Computed values

Within DFT (r2SCAN), Mn3 Pt1 [I4/mmm, #139] is found to have a ħω_p of 3.35 eV, a √⟨v_F²⟩ of 4.05 ×10⁵ m/s, a ρλ of 19.3 ×10⁻¹⁶ Ω m², a smallest principal plasma frequency of 2.69 eV, a maximum plasma frequency of 3.64 eV and a ρλ product along the best axis of 16.3 ×10⁻¹⁶ Ω m². CsAgPuSeS2 [P21/m] was studied in r²SCAN+rVV10, where its ħω_p equals 0.39 eV, its √⟨v_F²⟩ equals 0.88 ×10⁵ m/s, its ρλ equals 358 ×10⁻¹⁶ Ω m², its smallest principal plasma frequency equals 0.04 eV, its maximum plasma frequency equals 0.60 eV and its ρλ product along the best axis equals 179 ×10⁻¹⁶ Ω m².